DFT results

InAlTe2 (space group I-42d) by r²SCAN+rVV10 -> cell volume per atom 33 Å³ per atom
triclinic C14H12N2O5 (space group P-1) by r²SCAN+rVV10 -> N 2p electron count per atom (filled states) 3.3, nitrogen 2p band centre (filled states only, valence band top at zero) -5.17 eV